Q: What does transition-state theory on PBEsol give for a single Co adatom on Mo(110) with Co in a quarter of its top layer (remark: not checked against measurements; the added element's arrangement is assumed; the prefactor is assumed, and may be tenfold off)?
A: The surface exchange rate per path for the adatom at 25 °C is 9600 s⁻¹, the surface exchange rate per path for the adatom at 100 °C is 500000 s⁻¹, the surface exchange rate per path for the adatom at 250 °C is 4.5e+07 s⁻¹ and the surface exchange rate per path for the adatom at 400 °C is 5.5e+08 s⁻¹.

Task: estimate the transition-state theory on r²SCAN+rVV10 result for Co/Cu(110) (single adatom, 3% biaxial tensile strain) (remark: not checked against measurements; the adatom is metastable, as it's lower once it enters or rearranges the surface; the prefactor is assumed, and may be tenfold off).
Answer: surface exchange rate per path for the adatom at 25 °C 1.5e+06 s⁻¹, surface exchange rate per path for the adatom at 100 °C 2.6e+07 s⁻¹, surface exchange rate per path for the adatom at 250 °C 6.8e+08 s⁻¹ and surface exchange rate per path for the adatom at 400 °C 4.2e+09 s⁻¹

Q: What does transition-state theory on RPBE with r²SCAN+rVV10's prefactor give for a Co monomer on Al(111) (remark: the same calculation in r2SCAN+rVV10 missed its lab check on barriers; the adatom is metastable, as it's lower once it enters or rearranges the surface; functionals disagree on its spin; the prefactor is assumed, and may be tenfold off)?
A: The surface exchange rate per path for the adatom at 25 °C is 2.3e+10 s⁻¹ and the surface exchange rate per path for the adatom at 100 °C is 6.4e+10 s⁻¹.

Task: estimate the transition-state theory on RPBE with r²SCAN+rVV10's prefactor result for an Y monomer on Au(100) (remark: the same calculation in r2SCAN+rVV10 missed its lab check on barriers; the adatom is metastable, as it's lower once it enters or rearranges the surface; the prefactor is assumed, and may be tenfold off; only a scale, as the barrier is under 3 kT).
Answer: surface exchange rate per path for the adatom at 25 °C 1e+12 s⁻¹, surface exchange rate per path for the adatom at 100 °C 1.3e+12 s⁻¹, surface exchange rate per path for the adatom at 250 °C 1.5e+12 s⁻¹ and surface exchange rate per path for the adatom at 400 °C 1.7e+12 s⁻¹

Q: What does transition-state theory on PBEsol give for a single Co adatom on a pseudomorphic monolayer Co film on Ru(0001) (remark: not checked against measurements; it's partly embedded in the top layer; the added element's arrangement is assumed; the prefactor is assumed, and may be tenfold off)?
A: The surface exchange rate per path for the adatom at 25 °C is 420000 s⁻¹, the surface exchange rate per path for the adatom at 100 °C is 1.1e+07 s⁻¹, the surface exchange rate per path for the adatom at 250 °C is 4.5e+08 s⁻¹ and the surface exchange rate per path for the adatom at 400 °C is 3.5e+09 s⁻¹.

Task: estimate the transition-state theory on r²SCAN+rVV10 result for a Fe monomer on Pt(100) (remark: this method missed its lab check on barriers; the prefactor is assumed, and may be tenfold off).
Answer: surface exchange rate per path for the adatom at 25 °C 13 s⁻¹, surface exchange rate per path for the adatom at 100 °C 2800 s⁻¹, surface exchange rate per path for the adatom at 250 °C 1.2e+06 s⁻¹ and surface exchange rate per path for the adatom at 400 °C 3.5e+07 s⁻¹